At the PBEsol level, Ba2 O6 Sc1 Sn1 in P4/mmm, No. 123 shows an electronic density of states near the Fermi level (within about 0.4 eV) of 0.710 states/eV per atom.
At the HSE06 level, a neutral vacancy on the La sublattice (VLa) (next to 3 As and 3 Te) in As1 La4 Te3 in R$\bar{3}$m, No. 166 (32-site supercell, all Δμ = 0 relative to the elemental phases) (remark: doubtful: it includes the strain energy of another functional's geometry) shows an E$_{form}$ of 3.18 eV.
At the PBEsol level, Cd2HgMg2S4Se in Imm2 shows a V/N of 19.7 Å³/atom.
According to HSEsol, FePt2 in I4/mmm has a computed bandgap of 0.00 eV.
According to HSE06+D3, a nanosheet of Bi2 S1 Se2 in R3m, No. 160 (2 layers thick) (remark: doubtful) has an ionization potential (IP) of 6.71 eV.
According to r2SCAN, a film with its surfaces parallel to the (10$\bar{1}$0) planes of Al3 Co1 Nb2 (slab thickness of about 13 Å, indexed in the ordered cell, Al atoms nearest the surface replaced with Si) has an electronic density of states near the Fermi level (within about 0.2 eV) of 0.587 states/eV per atom.
At the MACE-MPA-0 (machine-learned potential) level, Ag2 Ge1 S3 in Cc, No. 9 shows a lowest optical-branch frequency at the BZ center (negative for an imaginary mode) of 30.74 cm-1.
According to r2SCAN, Al6 Co1 Fe5 in Cmmm, No. 65 has a V/N of 11.9 Å³/atom.